DFT results

Within DFT (r2SCAN), AlP (F-43m) with C on 1.56% of the P sites (3.8×10²⁰ cm⁻³) (periodic array of neutral dopants, at the undoped r2SCAN lattice, site symmetry -43m) (remark: not checked against measurements) is found to have a mean nearest-neighbour distance of carbon of 2.012 Å, a C offset from the regular lattice position of 0.00 Å and a mean radius R_1 of the replaced atom's first coordination shell in the dopant-free host of 2.372 Å.